When the (101) facet of WNi intermetallic (P4/mmm) (film 10.8 angstroms in thickness) is calculated with DFT-LDA, the work function is 5.36 eV. When a Sn(Bi) center in monoclinic BVO (1 out of 4) is calculated with DFT (r2SCAN), the lattice constant a is 7.196 Å, the lattice constant b is 11.52 Å, the lattice constant c is 5.076 Å, the mean distance from the doped site to its 8 nearest neighbours is 2.362 Å and the change in volume per atom is -2.603 %. When MgGaN (P4/nmm) is calculated with PET-OMat-S (machine-learned potential), the energy of formation is -0.47 eV/atom. When the (001) surface of monoclinic Cr3Se4 (C2/m) (5.7 Å film) is calculated with DFT (PBE), the mean distance to the nearest neighbour is 2.336 Å, the distance between the film's outermost nuclei is 4.300 Å and the shortest distance between two atoms is 2.262 Å.